DFT results

Crystal	Space group	Case	Theory	Result
ScTi3N4	Cmmm	-	DFT-r2SCAN	surface energy of the lowest termination of the easiest face at the N-rich limit 1.27 J/m²; work function of the lowest termination of the easiest face at the N-rich limit 2.24 eV
HfTaN	P-3m1	rich: N	DFT-r2SCAN	surface energy of the lowest termination of the easiest face at the N-rich limit 2.55 J/m²; work function of the lowest termination of the easiest face at the N-rich limit 4.57 eV
epsilon-tantalum mononitride	P-62m	rich: N	DFT-PBEsol	surface energy of the lowest termination of the easiest face at the N-rich limit 2.38 J/m²; work function of the lowest termination of the easiest face at the N-rich limit 4.92 eV
InTi3N2	P63/mmc	-	DFT-r2SCAN	surface energy of the lowest termination of the easiest face at the N-rich limit 1.58 J/m²; work function of the lowest termination of the easiest face at the N-rich limit 3.55 eV
Hf3N	R-3c	-	DFT-r2SCAN	surface energy of the lowest termination of the easiest face at the N-rich limit 2.02 J/m²; work function of the lowest termination of the easiest face at the N-rich limit 4.02 eV
Sc3SnN	Pm-3m	-	DFT-r2SCAN	surface energy of the lowest termination of the easiest face at the N-rich limit 0.76 J/m²; work function of the lowest termination of the easiest face at the N-rich limit 3.55 eV
Y5Hf3N8	R-3m	-	DFT-r2SCAN	surface energy of the lowest termination of the easiest face at the N-rich limit 1.22 J/m²; work function of the lowest termination of the easiest face at the N-rich limit 1.52 eV
ScTi4N5	Immm	-	DFT-r2SCAN	surface energy of the lowest termination of the easiest face at the N-rich limit 1.45 J/m²; work function of the lowest termination of the easiest face at the N-rich limit 2.61 eV
Zr15N16	P-1	-	DFT-r2SCAN	surface energy of the lowest termination of the easiest face at the N-rich limit 1.47 J/m²
ordered Hf0.25Ti0.75N	Cmmm	-	DFT-r2SCAN	surface energy of the lowest termination of the easiest face at the N-rich limit 1.37 J/m²; work function of the lowest termination of the easiest face at the N-rich limit 2.38 eV
eta-Hf3N2	R-3m	-	DFT-r2SCAN	surface energy of the lowest termination of the easiest face at the N-rich limit 1.81 J/m²; work function of the lowest termination of the easiest face at the N-rich limit 3.27 eV
Hf6C2N3	P-31m	-	DFT-r2SCAN	surface energy of the lowest termination of the easiest face at the N-rich limit 1.90 J/m²; work function of the lowest termination of the easiest face at the N-rich limit 4.05 eV